{"compound": "C3 N4 Ti8", "space_group": "C2/m", "method": "r²SCAN", "ρ(300 K) for 8 nm × 8 nm wire (r2SCAN, SOC-corrected where applicable) [μΩ-cm]": 33.1, "Drude relaxation time at 300 K (r2SCAN, with any spin-orbit correction) [fs]": 16.1, "electron-phonon resistivity at 77 K in the Ziman approximation [μΩ-cm]": 1.13, "plasma energy ħω_p calculated with r2SCAN, including any SOC shift [eV]": 3.71, "temperature coefficient of the phonon-limited resistivity at 300 K (r2SCAN, with any spin-orbit correction) [% per K]": 0.492, "resistivity anisotropy ρ_max/ρ_min (r2SCAN, with any spin-orbit correction)": 1.22}